Simulation summary

HISS predicts that the nitrogen dangling bond backed by two silicon atoms in the vicinity of the interface between a nitrided SiO2 film and (110)-oriented silicon (0.3 Å into the amorphous SiO2 from interface 2, total charge 0, reaction: N-H + H′2 → N-H′ + HH′) (remark: one path at one site in one model; the same calculation in HSE06 missed its lab check) has a barrier for the forward reaction of 3.38 eV, an activation energy of the reverse reaction of 3.38 eV and a total-energy change from initial to final state of 0.00 eV.